DFT results

[DFT-r2SCAN] AcScMoO6 [P312]: effective hole mass parallel to the ab plane = 1.2 m₀, hole effective mass along c = 1.4 m₀